{"compound": "MnFePdSi", "system": "film with its surfaces parallel to the (110) planes, about 8 Å thick, with Cu for the outermost Fe", "method": "DFT-PBEsol", "calculated bandgap energy [eV]": 0.0}
{"compound": "Hf", "space_group": "Fm-3m", "system": "(110) surface, 18.7 Å film", "method": "DFT-PBEsol", "average nearest-neighbor distance [Å]": 3.063, "vertical distance between the film's topmost and bottommost nuclei [Å]": 16.90, "minimum nearest-neighbour distance [Å]": 2.981}